crystal; space group; method; remark; formation energy [eV/atom]
NbTi2Si2C5; P3m1, #156; SOGGA11; -; -0.19
LiTiRhPb; F-43m, #216; PET-OMat-S (machine-learned potential); -; -0.40
ZnAgSb; P6_3mc, #186; HSE06; doubtful: it includes the strain energy of another functional's geometry; 0.09
Cs2LiFeC6N6; Fm-3m, #225; MACE-MPA-0 (machine-learned potential); -; -0.23